At the PET-OMat-S (machine-learned potential) level, Sc2SnSe4 in C2/m shows a ΔHf of -1.32 eV atom⁻¹.
At the DFT-r2SCAN level, Hf2Ti2CN3 in Pmm2 shows a ΔHf of -1.71 eV atom⁻¹.
At the DFT-HSE06 level, Ag3Ga in Pm-3m (-1.6% equibiaxial strain in (111)) shows a volume per atom of 17.0 Å³/atom.
According to HISS, Ba4BiAs3O10 in P1 has a calculated min. direct gap of 4.037 eV.
At the AK13 level, ZnGeTeO6 in P312 shows a harmonic mean of the directional hole effective masses of 4.081 m₀.
At the MS-PBEl level, Zr2CoSi2 in C2/m shows a density of states within about 0.2 eV of the Fermi energy of 0.686 states/eV per atom.
At the DFT-HSE06 level, Ti3Ni in P4/mmm shows a minimum optical phonon frequency ω_min at the Γ point (imaginary modes negative) of 147.7 cm⁻¹.
According to DFT (LDA), CdGa2SiAs4 in I-42m has a volume per atom of 22.7 Å³/atom.
According to DFT-r2SCAN, NbPt3 in Pm-3m (remark: without LO-TO splitting) has an ω_max(Γ) of 164 cm⁻¹.
At the DFT-HSE06 level, TiPd2 in I4/mmm (remark: without LO-TO splitting) shows an ω_max(Γ) of 216 cm⁻¹.
According to DFT-r2SCAN, Sr2Ag2AsPO8 in Amm2 has a lattice parameter along the a axis of 7.176 Å, a b-axis lattice constant of 5.983 Å, a lattice parameter c of 9.540 Å, a crystal density of 5.066 g/cm^3 and a nearest-neighbor distance averaged over all atoms of 1.843 Å.
At the HSE06+D3(BJ) level, tantalum diselenide in R-3m (uniaxial strain ε = -1.5% along [11-20]) shows a minimum optical phonon frequency ω_min at the Γ point (imaginary modes negative) of 162.6 cm⁻¹.
At the DFT-PBEsol level, K2Cd2OSe2 in C2/m (-1.5% equibiaxial strain in (010)) shows a volume per atom of 24.3 Å³/atom.
According to DFT-PBEsol, Rb2TeO2F4 in I4/m (-2.4% uniaxial strain along [001], other dimensions held) has a calculated VBM–CBM gap of 3.29 eV.
According to DFT (LDA), CdSn2As2 in R-3m (shear strain of +3% between the [11-20] and [1-100] directions) has a minimum optical phonon frequency ω_min at the Γ point (imaginary modes negative) of 60.05 cm⁻¹.
According to DFT (LDA), Ga2Al3P4As in Imm2 has a harmonic mean of the directional hole effective masses of 0.268 m₀.